Simulation summary

ωB97M-V/SMD//B3LYP-D4 with no outer waters gives Au(C2H2N3)2⁻ (aq) (linear, singlet, ligand bound by 2 ring N; ligand, in any protonation state: 1,2,4-triazole) a WBI(Au–N_ring) of 0.41.